compound, space group, system, method, remark, energy of substitution [eV]
LaGa, #15, "silicon on the gallium site (SiGa), 1 in 14", r²SCAN, -, -0.32
Ba2Cu3VS6, C2/c, "Sb substituting for S (4-fold site), 1 in 12", rSCAN, doubtful: it includes the strain energy of another functional's geometry, 2.42
wurtzite-stannite MgCu2SiSe4, -, "antimony on the selenium site (SbSe) (site 1 of 3), 1 in 16", PBEsol, -, 1.93
Y4SiAs2Se, #119, "antimony on the arsenic site (SbAs) (site 2 of 2), 1 in 8", PBEsol, -, 1.08
Sr3ScIn12, #123, "lead on the indium site (PbIn) (site 3 of 5), 1 in 24", PET-OMAD-S (machine-learned potential), -, -0.03
V7Ge, Pm-3, "In substituting for Ge, 1 in 4", PET-OMat-S (machine-learned potential), -, 1.99
CaCo2Ga3, #63, "cadmium on the gallium site (CdGa) (9-fold site), 1 in 12", r²SCAN, -, 1.45
Ti4PdS8, #12, "chlorine on the sulfur site (ClS) (site 1 of 3), 1 in 16", r²SCAN, -, -0.42